* Zn2PN3 [#36], -1.2% [100] uniaxial strain: GLLB-SC mean electron mass 0.33 electron masses
* B2 MgO, at a pressure of 16 GPa: LMBJ mean electron mass 0.39 electron masses
* CdI2-type YbI2 [P-3m1]: r²SCAN+rVV10 mean electron mass 0.56 electron masses
* ordered Cs1.5Rb0.5Se [#122]: DFT-LDA mean electron mass 0.38 electron masses